First-principles data

Formula & Space group & System & Theory & Remark & ¹⁷⁷Hf HFC principal value A$_{ii}$ (lowest in magnitude) [MHz] & Principal component of A(¹⁷⁷Hf) with the second-largest magnitude [MHz] & Largest-magnitude principal value of the ¹⁷⁷Hf hyperfine tensor [MHz] \\
\hline
ferroelectric orthorhombic HfO$_2$ & - & N-on-O substitution adjacent to the H interstitial (N$_{\mathrm{O}}$–H$_{\mathrm{i}}$), charge -1, spin 1/2, on the O site with 3 Hf at a mean 2.10 Å, about C1 symmetry, nucleus: Hf with 7 O at 2.06 to 2.26 Å, with the most spin & HSE06 & hardly checked against measurements for such a metal; this charge is never the stable one; the electron may be partly the host's own; the orbital term is left out, and may be large; the isotropic part lacks core polarization & -11.2 & 13.9 & -16.7 \\
hafnon (HfO$_4$Si) & - & Si-on-Hf antisite adjacent to a Si-on-Hf antisite (Si$_{\mathrm{Hf}}$–Si$_{\mathrm{Hf}}$), charge +3, spin 3/2, about C1 symmetry, nucleus: Hf with 8 O at 2.04 to 2.33 Å, 4.05 Å from the atom with the most spin & HSE06 & the isotropic part lacks core polarization & -8.98 & -9.42 & -9.89 \\
ordered Hf$_{0.5}$Zr$_{0.5}$O$_2$ & #7 & Al-on-Hf substitution adjacent to a W-on-Hf substitution (Al$_{\mathrm{Hf}}$–W$_{\mathrm{Hf}}$), polar orthorhombic phase, Hf and Zr in alternate (001) planes, charge 0, spin 1/2, about C1 symmetry, nucleus: Hf with 7 O at 2.03 to 2.26 Å, 3.79 Å from the atom with the most spin & HSE06 & hardly checked against measurements for such a metal; the isotropic part lacks core polarization & 2.81 & 2.94 & 3.90 \\